Calculated properties

According to r2SCAN, the (110) surface of Mg3VCoNi (F-43m) has a surface formation energy of 1.63 J m-2.
As measured, NaO2 (Fm-3m) has a formation enthalpy of -260.2 kJ/mol (298 K). According to r²SCANh, sodium superoxide (Pnnm) has an E_f of -0.85 eV per atom.
At the HSE06 level, LaBN2 (P-1) shows a computed minimum direct band gap of 3.43 eV.
According to r2SCAN, Ca2CuIn (P-3m1) has a ρ of 4.25 g cm⁻³, an E_compound − E_competing phases of 58 meV/atom, a cohesive energy (E_coh) of 2.93 eV per atom and a DOS at E_F of 0.64 per eV per atom.
At the r²SCAN+U+rVV10 level, MgFe2Si4O12 (P-1) shows an E_f of -2.69 eV per atom.
According to r2SCAN, the (30-31) surface of Fe3Ni (P63/mmc) (remark: perhaps lowered by a distortion) has a surface formation energy of 1.91 J m-2.
At the r2SCAN level, Ba2CuTaTe5 (P-1) shows an E_f of -1.06 eV per atom.
At the r2SCAN level, Ba3MoS6 (Pbcn) shows an E_f of -1.62 eV per atom.
According to r²SCAN+rVV10, Ti3PtP2 (P-6m2) has a mean atomic volume of 16.0 Å³ per atom.
At the LDA level, VPdAu (Imm2) shows a ρ of 13.77 g cm⁻³, an E_compound − E_competing phases of -31 meV/atom and a DOS at E_F of 0.70 per eV per atom.
According to r²SCAN+U, FeVO(PO4) (C2/c) has a net spin moment of 0.25 μB/atom.
According to r2SCAN, ScCoNi4 (F-43m) has a computed electronic band gap of 0.00 eV.